DFT results

[PET-MAD-S 1.6 (machine-learned potential)] Au4 In1 Sc5(1 1 0) slab [#123], 9.5 Å film: surface energy γ = 1.19 J/m^2
[AM05] Ag3 Mg4 Pd2(10-10) slab [#164], 3.9 Å film (remark: doubtful: it includes the strain energy of another functional's geometry): surface energy γ = 1.32 J/m^2
[PET-OMat-S (machine-learned potential)] Fe1 Rh1 Ti4(1 1 0) slab [#123], 4.2 Å film: surface energy γ = 1.75 J/m^2
[PET-MAD-S 1.6 (machine-learned potential)] C2 Mo1 Si1(11-20) slab [#160], 7.7 Å film: surface energy γ = 2.08 J/m^2
[PET-OMat-S (machine-learned potential)] Si2CSn [Fmm2], (100) surface, 12.8 Å film: surface energy γ = 0.93 J/m^2
[HSE06] In2 Sb1 Ti5(1 0 0) slab [#139], 8.3 Å film (remark: doubtful: it includes the strain energy of another functional's geometry): surface energy γ = 1.52 J/m^2
[r2SCAN+D3(BJ)] As1 K1(0 0 1) slab [#19], 11.5 Å film: surface energy γ = 0.34 J/m^2
[PBEsol] PtAu3 [P-6m2], (11-20) surface, 8.4 Å film: surface energy γ = 1.42 J/m^2
[PET-OMat-S (machine-learned potential)] Al1 Au2(0 0 1) slab [#62], 4.4 Å film: surface energy γ = 0.93 J/m^2
[PBEsol] As2 Co2 La1(1 0 1) slab [#139], 7.5 Å film: surface energy γ = 1.17 J/m^2
[SG4] Au2 Ga2 Hf1 La1(11-20) slab [#187], 6.7 Å film (remark: doubtful: it includes the strain energy of another functional's geometry): surface energy γ = 1.55 J/m^2
[r2SCAN+SOC] Ag1 In1 Sn2(1 1 0) slab [#123], 4.7 Å film: surface energy γ = 0.45 J/m^2
[HSE06] Cs3 F1 H2(1 0 0) slab [#139], 4.3 Å film: surface energy γ = 0.17 J/m^2
[HSE06] N1 Ni1 Si1 Sr1(1 0 0) slab [#129], 3.7 Å film (remark: doubtful: it includes the strain energy of another functional's geometry): surface energy γ = 1.17 J/m^2
[r2SCAN+rVV10] Ru3CoAl4 [I4/mmm], (100) surface, 10.4 Å film: surface energy γ = 2.77 J/m^2
[HSE03] Pt2 W1(0 0 1) slab [#63], 9.0 Å film (remark: doubtful: it includes the strain energy of another functional's geometry): surface energy γ = 2.17 J/m^2